We ran r²SCAN, with independent particles on spinel Mn$_2$MgO$_4$ (No. 141) (gap: own, wavelength: 193, period: 100, width: 30, height: 150) and found that its index of refraction of the film at 193 nm is 2.01 and its extinction coefficient κ of the film at a wavelength of 193 nm is 1.07.